Calculated properties

crystal  symmetry  system  functional  result
ordered Mg0.5Cd0.5Se (11-20)  R-3m  film thickness 5.9 Å  r²SCAN  work function 4.71 eV
Cd4Zn3S7  Imm2  -  HSE06  computed widest gap near the Fermi level 2.420 eV; computed gap between filled and empty levels 2.420 eV